Computed values

[DFT (LDA)] Br2H2OSZr2 [#6]: conduction-band effective mass = 1.50 mₑ
[WC] Cs3FH2 [#63]: conduction-band effective mass = 0.54 mₑ
[DFT-PBEsol] Cd4Se5Zn [#82]: conduction-band effective mass = 0.06 mₑ
[DFT (LDA)] hexagonal zinc telluride [#186]: conduction-band effective mass = 0.07 mₑ [measured: ZnTe (cubic, F-43m): electron mass = 0.122 m_e]
[DFT (r2SCAN)] AuClS2 [#20]: conduction-band effective mass = 0.54 mₑ
[DFT (r2SCAN)] AlGa2N4Sc [#6], at 6 GPa: conduction-band effective mass = 0.30 mₑ
[DFT (r2SCAN)] Lu2NbO7Sc [#8] (remark: doubtful: two programs disagree under PBEsol): conduction-band effective mass = 3.19 mₑ
[r2SCAN+rVV10+SOC] C7H5IO2 [#4], at 3 GPa (remark: doubtful): conduction-band effective mass = 2.05 mₑ